Computed values

crystal	space group	system	method	remark	extrinsic diffusion activation energy (fixed vacancy concentration) [eV]
cubic NbC	Fm-3m	vacancy-mediated migration of Pt, on the Nb sublattice, in a pair with one Nb vacancy	RPBE on r2SCAN geometries	the same calculation in r2SCAN missed its lab check; the ideal crystal is unstable in this method	3.17
RuAl	Pm-3m	Ca migration by the vacancy mechanism, on Al's site, paired with a vacancy of Al	RPBE on r2SCAN geometries	the same calculation in r2SCAN missed its lab check; an upper bound; the vacancy wasn't relaxed in its final electronic state	2.70
tetragonal IrO2	P42/mnm	vacancy-mediated migration of Zn, on the Ir sublattice, in a pair with one Ir vacancy	RPBE on r2SCAN geometries	the same calculation in r2SCAN missed its lab check; a structure wasn't relaxed in its final electronic state	3.68
Ru2Al3	I4/mmm	Pt migration by the vacancy mechanism, starting from Pt on Al's site and a vacancy of Al, whose lowest pair has Pt moved to Ru's site	optB86b-vdW on r2SCAN geometries	the same calculation in r2SCAN missed its lab check; an upper bound	0.68
IrSi	Pnma	Mg migration by the vacancy mechanism, on Si's site, paired with a vacancy of Si, axes b < a < c	RPBE on r2SCAN geometries	the same calculation in r2SCAN missed its lab check; an upper bound	0.90
ZrB2	P6/mmm	Sc migration by the vacancy mechanism, on Zr's site, paired with a vacancy of Zr	optB86b-vdW on r2SCAN geometries	the same calculation in r2SCAN missed its lab check; may not be converged with the cell's size	6.02
PtAl2	Fm-3m	Ni migration by the vacancy mechanism, on Al's site, paired with a vacancy of Al	PBEsol on r2SCAN geometries	the same calculation in r2SCAN missed its lab check	0.90
trigonal Nb2N	P-31m	vacancy-mediated migration of Sb, on the Nb sublattice, in a pair with one Nb vacancy	RPBE on r2SCAN geometries	the same calculation in r2SCAN missed its lab check	2.49